[r²SCAN+rVV10] Cu3Al(100) deposited on TiS2(0001): minimum distance across the interface d_min = 2.25 Å, interface dipole Δ = -0.94 eV